Calculated properties

Task: estimate the r2SCAN result for BaPbSn2Se6 (space group #123).
Answer: density of states within about 0.2 eV of the Fermi level 0.371 states/eV per atom